Calculations on orthorhombic Sn3CaSe4 in Cmmm, orthorhombic with r2SCAN+rVV10 yield a CIE 1976 lightness of 74, an a* value of -1, a CIELAB b* of -1 and a C* (CIELAB color) of 2.

Calculations on monoclinic Ga2Pt2Pd3 in C2/m, monoclinic with r2SCAN meta-GGA yield a CIE 1976 lightness of 82, an a* value of 0.00, a CIELAB b* of 4 and a C* (CIELAB color) of 4.

With r2SCAN meta-GGA, we obtain for tetragonal Zn4Ni5Fe in P4/mmm, tetragonal a CIE 1976 lightness of 80, an a* value of 1, a CIELAB b* of 7 and a C* (CIELAB color) of 7.

Calculations on Mn2Fe2Ni2GaAl in P-4m2 with r2SCAN meta-GGA yield a CIE 1976 lightness of 77, an a* value of 1, a CIELAB b* of 0.00 and a C* (CIELAB color) of 1.

With r2SCAN meta-GGA, we obtain for cubic Ga2Ni6Dy3 in Im-3m, cubic a CIE 1976 lightness of 85, an a* value of -3, a CIELAB b* of 13 and a C* (CIELAB color) of 13.

With r2SCAN meta-GGA, we obtain for Hf2TiAlC in P4/mmm a CIE 1976 lightness of 74, an a* value of -1, a CIELAB b* of -6 and a C* (CIELAB color) of 6.

With r2SCAN meta-GGA, we obtain for rhombohedral SnZnRu2Sc4 in R-3m, rhombohedral a CIE 1976 lightness of 73, an a* value of -3, a CIELAB b* of -1 and a C* (CIELAB color) of 3.

With r2SCAN+rVV10, we obtain for rhombohedral Pt2AsTe in R3m, rhombohedral a CIE 1976 lightness of 83, an a* value of 1, a CIELAB b* of 6 and a C* (CIELAB color) of 6.

With r2SCAN meta-GGA, we obtain for tetragonal AlAgSrGe2 in I-4m2, tetragonal a CIE 1976 lightness of 75, an a* value of -1, a CIELAB b* of -7 and a C* (CIELAB color) of 7.

Calculations on monoclinic CuTe in C2/m, monoclinic with r2SCAN meta-GGA yield a CIE 1976 lightness of 70, an a* value of -1, a CIELAB b* of 6 and a C* (CIELAB color) of 6.

With r2SCAN meta-GGA, we obtain for monoclinic In2Ag3La in C2/m, monoclinic a CIE 1976 lightness of 83, an a* value of 1, a CIELAB b* of 4 and a C* (CIELAB color) of 4.

Calculations on TiNbAu4 in P4/mmm with r2SCAN meta-GGA yield a CIE 1976 lightness of 77, an a* value of -5, a CIELAB b* of 5 and a C* (CIELAB color) of 6.

Calculations on tetragonal Sn4Sr3Sb in I4/mcm, tetragonal with r2SCAN meta-GGA yield a CIE 1976 lightness of 77, an a* value of 1, a CIELAB b* of 4 and a C* (CIELAB color) of 4.

With r2SCAN meta-GGA, we obtain for Sc2AuZn2 in I4mm a CIE 1976 lightness of 79, an a* value of 1, a CIELAB b* of 3 and a C* (CIELAB color) of 3.

Calculations on orthorhombic Ga2Zn3Ag7 in Fmmm, orthorhombic with r2SCAN meta-GGA yield a CIE 1976 lightness of 92, an a* value of 0.00, a CIELAB b* of 0.00 and a C* (CIELAB color) of 0.00.

With r2SCAN meta-GGA, we obtain for tetragonal ZnMn2Hf3 in P4/mmm, tetragonal a CIE 1976 lightness of 73, an a* value of 4, a CIELAB b* of 4 and a C* (CIELAB color) of 6.